Calculated properties

reaction Cu(iPr-amd)* → Cu* + iPr-amd* on Cu(111), iPr-amd: N,N'-diisopropylacetamidinate by r2SCAN+rVV10//rev-vdW-DF2 (remark: the same calculation in rev-vdW-DF2 missed its lab check) => activation barrier from the adsorbed reactant 0.37 eV, energy of the transition state relative to the gas-phase reactant -3.20 eV
the reaction cyclo[CH2CH2CHCHCH]* → CpH* + H* on Si-terminated PtSi(011) (axes b < a < c) by rev-vdW-DF2 (remark: this method missed its lab check) => activation barrier from the adsorbed reactant 0.98 eV
decomposition of NH₃* to NH₂* + H* over Mo(110) in the presence of coadsorbed cyclopentadienyl (Cp) at 2.3 nm⁻², 1.75 nm² cell by RPBE//rev-vdW-DF2 => activation barrier from the adsorbed reactant 0.76 eV, reverse activation barrier from the separately adsorbed products 1.61 eV
the reaction Si3H8* → SiH3SiH2SiH2* + H* on Si-terminated C49-TiSi2(021) (axes a < c < b) by optB88-vdW//rev-vdW-DF2 (remark: the same calculation in rev-vdW-DF2 missed its lab check; an adsorbate has partly split; the barrier may be too low, as DFT didn't follow the whole path) => activation barrier from the adsorbed reactant 0.22 eV
AlH(CH₃)Cl(a) → AlH(CH₃)(a) + Cl(a) on IrAl(110)-Al/Ir by RPBE//rev-vdW-DF2 (remark: a bond is so stretched that an adsorbate may be little more than its pieces) => activation barrier from the adsorbed reactant 0.32 eV
reaction NbCp(CO)* → Nb(CO)* + (Cp)* on Si-terminated NbSi2(10-12) by optB88-vdW//rev-vdW-DF2 (remark: the same calculation in rev-vdW-DF2 missed its lab check; the surface itself rearranges; the barrier may be too low, as DFT didn't follow the whole path) => activation barrier from the adsorbed reactant 2.92 eV
H atom transfer from adsorbed CH₃C(C)N to the Al-terminated Al₃Ta(110) surface, leaving CH₂C(C)N* by r2SCAN+rVV10//rev-vdW-DF2 (remark: the same calculation in rev-vdW-DF2 missed its lab check) => activation barrier from the adsorbed reactant 1.55 eV
elementary step CH₂OH* + * → HCHO* + H* on W(110) by optB88-vdW//rev-vdW-DF2 (remark: the same calculation in rev-vdW-DF2 missed its lab check) => activation barrier from the adsorbed reactant 0.58 eV
surface step SiH₃OC(CH₃)(CHC(CH₃)(O))* → SiH₂OC(CH₃)(CHC(CH₃)(O))* + H* on the Ni/Si-terminated NiSi(111) surface by r2SCAN+rVV10//rev-vdW-DF2 (remark: the same calculation in rev-vdW-DF2 missed its lab check; a lower, chelated state may have been missed; the barrier may be too low, as DFT didn't follow the whole path) => activation barrier from the adsorbed reactant 0.06 eV
conversion of Al(N(CH₃)₂)I2(ad) to Al(N(CH₃)₂)I(ad) + I(ad) on the mixed Al/Sc termination of Al₃Sc(111) by optB88-vdW//rev-vdW-DF2 (remark: the same calculation in rev-vdW-DF2 missed its lab check) => activation barrier from the adsorbed reactant 0.11 eV, energy of the transition state relative to the gas-phase reactant -2.33 eV
reaction RuO(PhEt)* → RuO* + PhEt* on Ru(10-15), PhEt: ethylbenzene by RPBE//rev-vdW-DF2 (remark: the barrier may be too low, as DFT didn't follow the whole path) => activation barrier from the adsorbed reactant 0.31 eV
loss of one O atom from adsorbed OSiO to the surface, forming SiO* and O*, on Al-terminated CuAl₂(001) (θ phase) by r2SCAN+rVV10//rev-vdW-DF2 (remark: the same calculation in rev-vdW-DF2 missed its lab check; the surface itself rearranges) => activation barrier from the adsorbed reactant 0.79 eV
elementary step CoF₂* + * → CoF* + F* on Co(0001) by optB88-vdW//rev-vdW-DF2 (remark: the same calculation in rev-vdW-DF2 missed its lab check) => activation barrier from the adsorbed reactant 0.45 eV
splitting of chemisorbed Rh(CO) into a rhodium adatom and adsorbed CO on Rh(111) by optB88-vdW//rev-vdW-DF2 (remark: the same calculation in rev-vdW-DF2 missed its lab check) => activation barrier from the adsorbed reactant 0.34 eV
the reaction CH2NH2* → CH2* + NH2* on Al/Rh-terminated RhAl(110) by RPBE//rev-vdW-DF2 => activation barrier from the adsorbed reactant 1.23 eV
H atom transfer from adsorbed CH₃CCH to the Si-terminated CoSi₂(111) surface, leaving CH₃CC* by RPBE//rev-vdW-DF2 (remark: a much lower path may exist) => activation barrier from the adsorbed reactant 1.65 eV, energy of the transition state relative to the gas-phase reactant 0.14 eV
CH₂CH(a) → C₂H₂(a) + H(a) on CoAl(110)-Al/Co by RPBE//rev-vdW-DF2 => activation barrier from the adsorbed reactant 0.60 eV
CHCCH* → CHC* + CH* on the Si-terminated (101̄1) surface of hexagonal MoSi₂ by optB88-vdW//rev-vdW-DF2 (remark: the same calculation in rev-vdW-DF2 missed its lab check) => activation barrier from the adsorbed reactant 1.83 eV
reaction Ni(iPr-dad)2* → Ni(iPr-dad)* + iPr-dad* on Si-terminated NiSi2(111), iPr-dad: 1,4-diisopropyl-1,4-diazabutadiene by RPBE//rev-vdW-DF2 (remark: the path may rise further; only an estimate, as no saddle converged; the reactant is unbound in this method, so this means little) => activation barrier from the adsorbed reactant 0.96 eV
the reaction SiIN(CH3)2* → SiN(CH3)2* + I* on Si-terminated Mo3Si(110) by RPBE//rev-vdW-DF2 (remark: the top lies below the separated reactants or products) => activation barrier from the adsorbed reactant 0.07 eV
the reaction dmap* → CH3N(CH3)CH2C(CH3)O* + H* on Ni(111), dmap: 1-dimethylamino-2-propoxide by optB88-vdW//rev-vdW-DF2 (remark: the same calculation in rev-vdW-DF2 missed its lab check) => activation barrier from the adsorbed reactant 0.97 eV
CH₃C(O)CC(CH₃)O* → CH₃CCC(CH₃)O* + O* step on ruthenium/silicon-terminated CsCl-type RuSi(110) by rev-vdW-DF2 (remark: this method missed its lab check) => activation barrier from the adsorbed reactant 1.03 eV
decomposition of the RuF adsorbate to Ru and F adatoms on aluminum-terminated RuAl(100) by r2SCAN+rVV10//rev-vdW-DF2 (remark: the same calculation in rev-vdW-DF2 missed its lab check; an earlier saddle may be higher) => activation barrier from the adsorbed reactant 0.05 eV
CH₃C(N)NC* fragmentation step giving CH₃CN* + CN* on an Ir(111) slab by RPBE//rev-vdW-DF2 => activation barrier from the adsorbed reactant 0.82 eV